First-principles data

With HSE06+BSE, we obtain for lithium hexafluoroniobate (LiNbF$_{6}$) (C2/m) an exciton binding energy (lowest direct state) of 3.815 eV, an energy of the lowest optically active exciton of 4.832 eV and a 589 nm refractive index with excitonic contributions included of 1.562. Calculations on Ag$_{2}$LiGaF$_{6}$ (silver lithium gallium fluoride) (Fm$\bar{3}$m) (on the lattice of K2LiGaF6) with HSE06+BSE yield an exciton binding energy (lowest direct state) of 1.858 eV and a 589 nm refractive index with excitonic contributions included of 1.674. Calculations on LaYO4 (Cm) (on the lattice of LuYO4) with HSE06+BSE (remark: doubtful) yield an exciton binding energy (lowest direct state) of 1.554 eV, an energy of the lowest optically active exciton of 4.325 eV and a 589 nm refractive index with excitonic contributions included of 2.096. Calculations on magnesium cyanamide (MgCN$_{2}$) (R$\bar{3}$m) with G0W0+BSE yield an exciton binding energy (lowest direct state) of 1.992 eV and a 589 nm refractive index with excitonic contributions included of 1.807. Calculations on CaMg$_{3}$C$_{4}$N$_{8}$ (R$\bar{3}$m) with HSE06+BSE yield an exciton binding energy (lowest direct state) of 1.098 eV and a 589 nm refractive index with excitonic contributions included of 1.913. Calculations on SrSb$_{2}$SnO$_{6}$ (R3) (at 4 GPa) with HSE06+BSE yield an exciton binding energy (lowest direct state) of 0.590 eV, an energy of the lowest optically active exciton of 3.268 eV and a 589 nm refractive index with excitonic contributions included of 2.417. With HSE06+BSE, we obtain for Mg$_{3}$ZnO$_{4}$ (magnesium zinc oxide) (R$\bar{3}$m) (-0.8% uniaxial strain along [1-100]) an exciton binding energy (lowest direct state) of 0.581 eV and a 589 nm refractive index with excitonic contributions included of 1.897. With HSE06+BSE, we obtain for r-boron monosulfide (R$\bar{3}$m) an exciton binding energy (lowest direct state) of 0.328 eV, an energy of the lowest optically active exciton of 3.798 eV and a 589 nm refractive index with excitonic contributions included of 2.660. Calculations on K$_{3}$ScCl$_{6}$ (potassium scandium chloride) (R$\bar{3}$) (+0.8% uniaxial strain along [0001]) with HSE06+BSE yield an exciton binding energy (lowest direct state) of 2.354 eV, an energy of the lowest optically active exciton of 3.948 eV and a 589 nm refractive index with excitonic contributions included of 1.756. Experimentally, HfO2 (phase not stated) has a refractive index of 1.95 (infrared). Calculations on tetragonal hafnium oxide with G0W0+BSE yield an exciton binding energy (lowest direct state) of 0.514 eV and a 589 nm refractive index with excitonic contributions included of 2.148. With HSE06+BSE, we obtain for ScGa$_{2}$AlN$_{4}$ (scandium gallium aluminum nitride) (P3m1) (-4.5% biaxial strain in the (0001) plane, other dimensions held) an exciton binding energy (lowest direct state) of 0.376 eV, an energy of the lowest optically active exciton of 3.885 eV and a 589 nm refractive index with excitonic contributions included of 2.395. Calculations on TiAs$_{2}$O$_{6}$F$_{2}$ (P$\bar{3}$m1) with HSE06+BSE yield an exciton binding energy (lowest direct state) of 1.226 eV, an energy of the lowest optically active exciton of 3.688 eV and a 589 nm refractive index with excitonic contributions included of 1.894. With HSE06+BSE, we obtain for Rb$_{2}$H$_{4}$SeSI$_{2}$ (Pmm2) an exciton binding energy (lowest direct state) of 1.305 eV and a 589 nm refractive index with excitonic contributions included of 1.932. With HSE06+BSE, we obtain for LuCoH$_{6}$ (lutetium cobalt hydride) (R$\bar{3}$m) (+1.5% biaxial strain in the (0001) plane) (remark: doubtful) an exciton binding energy (lowest direct state) of 0.492 eV. Calculations on thallium hexafluoroantimonate (TlSbF$_{6}$) (R$\bar{3}$m) (+1.5% shear strain between [1-100] and [11-20]) with HSE06+BSE yield an exciton binding energy (lowest direct state) of 2.208 eV, an energy of the lowest optically active exciton of 4.184 eV and a 589 nm refractive index with excitonic contributions included of 1.735. Calculations on BaBO$_{3}$ (P1) (at 3 GPa) with G0W0+BSE yield an exciton binding energy (lowest direct state) of 3.065 eV and a 589 nm refractive index with excitonic contributions included of 1.793. With G0W0+BSE, we obtain for sodium disulfide (NaS) (R3m) (on the lattice of NaSe) an exciton binding energy (lowest direct state) of 0.883 eV, an energy of the lowest optically active exciton of 2.637 eV and a 589 nm refractive index with excitonic contributions included of 1.934. With HSE06+BSE, we obtain for BaHgF$_{4}$ (barium mercury fluoride) (P4/mmm) an exciton binding energy (lowest direct state) of 1.357 eV, a reflectivity R(λ = 589 nm) of 7.613 % and an index of refraction n for 589 nm light of 1.762. Calculations on Si2STeSe2 (Cm) with G0W0+BSE yield an exciton binding energy (lowest direct state) of 0.482 eV and a 589 nm refractive index with excitonic contributions included of 2.376. Calculations on magnesium hafnate (MgHfO$_{3}$) (R32) with HSE06+BSE yield an exciton binding energy (lowest direct state) of 1.032 eV, an energy of the lowest optically active exciton of 4.502 eV and a 589 nm refractive index with excitonic contributions included of 2.008. Calculations on YNbO4 (P2/c) (-2.4% uniaxial strain along [100]) with HSE06+BSE yield an exciton binding energy (lowest direct state) of 1.043 eV and a 589 nm refractive index with excitonic contributions included of 2.231. Calculations on NaRb$_{2}$TlF$_{6}$ (sodium rubidium thallium fluoride) (R$\bar{3}$) (-2.25% biaxial strain in the (0001) plane, other dimensions held) with HSE06+BSE yield an exciton binding energy (lowest direct state) of 1.927 eV, an energy of the lowest optically active exciton of 4.293 eV and a 589 nm refractive index with excitonic contributions included of 1.607. Calculations on Rb2H2S (I4/mmm) with HSE06+BSE yield an exciton binding energy (lowest direct state) of 1.003 eV, an energy of the lowest optically active exciton of 3.244 eV and a 589 nm refractive index with excitonic contributions included of 2.087. Calculations on sodium aurate (NaAuO$_{2}$) (C2/m) with HSE06+BSE yield an exciton binding energy (lowest direct state) of 1.630 eV.